First-principles data

Formula  Space group  Case  Theory  Remark  Result
InN  P6$_3$mc  Ge replacing In at the I$_2$ fault, (0001) plane,, defect charge of +1  r2SCAN  not checked against measurements  segregation energy (on the site nearest the fault plane, negative if bound, from the side of the polar fault on which the guest's energy is lower) 0.124 eV; segregation energy (on the lowest site near the fault, negative if bound, from the side of the polar fault on which the guest's energy is lower) -0.001 eV
amorphous HfO2 with 6.7 OH per nm²  -  reaction HfI4 → HfI3* + I*, 1.19 nm² cell  optB88-vdW//r2SCAN+rVV10  r2SCAN+rVV10 missed its lab check on barriers; one patch of a glass that a learned potential made  activation barrier (from the adsorbed state) 0.66 eV; transition-state energy (relative to the separated reactants) -1.99 eV
gas-phase oxygen transfer Rh(acac)(CO) + N2O → RhO(acac)(CO) + N2  -  acac: acetylacetonate  PBE0-D3(BJ)//ωB97X-D3(BJ)  the same calculation in ωB97M-V missed its lab check on activation energies; spin-contaminated  activation enthalpy at 298 K (from separated reactants, singlet path) 47.2 kJ/mol
Zr in place of one Mo atom 2.1 Å below the Mo(110) surface  -  -  RPBE on rescaled rev-vdW-DF2 geometries  the same calculation in rev-vdW-DF2 missed its lab check on pure metals  substitution energy (Zr taken from solid Zr, Mo returned to solid Mo) -0.11 eV; segregation energy (from the like site 4.4 Å deep, negative if this site is favored) 0.08 eV
the gas-phase reaction WOF4(OMe2) → WOF4 + Me2O  -  -  ωB97M(2)//PBE0-D3(BJ)  this method missed its lab check  bond dissociation enthalpy at 298 K 92.5 kJ/mol
the reactant complex of the gas-phase reaction MoO2Br2 + SiH(OSiH3)3 → MoO2(Si(OSiH3)3)Br + HBr  -  singlet; second reactant: a molecular model of a hydride; surface modeled: silica  PBE0-D3(BJ)//ωB97X-D3(BJ)  not checked against measurements  enthalpy at 298 K relative to the separated reactants -28.7 kJ/mol
CH2CNC* dissociation into CH2C* and CN* on Ir(111)  -  -  rev-vdW-DF2  -  N-C distance in the transition state (breaking bond) 1.90 Å; magnitude of the transition state's imaginary frequency (rigid slab) 473 cm-1; net Bader charge on the adsorbate in the transition state -0.71 e; zero-point correction to the forward barrier -0.07 eV
low-density amorphous structure of InGaZnO$_4$ at 5.24 grams per cubic centimetre  -  O atom (bonded to 2 In and 1 Zn; 1.82 Å from the defect) at interstitial H (charge -1; as a hydroxyl; nearest metals Zn at 2.5 Å, In at 2.7 Å, In at 2.9 Å, Zn at 3.0 Å and In at 3.4 Å)  HSE06 on r2SCAN geometries  such values missed their lab check; a learned potential made the glass; the structure isn't a minimum in HSE06; it may ionize in a larger cell; metals trap two of the electrons, and in HSE06 such forms are almost never as stable as charge +1  quadrupole coupling C_Q of ¹⁷O 3.83 MHz